Simulation summary

| Formula | Symmetry | System | Method | Result |
|---|---|---|---|---|
| rhombohedral BiFeO3 | R3c | temperature: 300 | Boltzmann equation in r2SCAN+U | mean relative phonon linewidth at 300 K (BTE, r2SCAN+U) 4.80 %; relative contribution of phonon coherences to the lattice thermal conductivity at 300 K (BTE, r2SCAN+U) 14.14 % |
| Li2FeScSi4O12 | C2 | (10-1) surface | r2SCAN+U | surface energy 1.29 J m⁻² |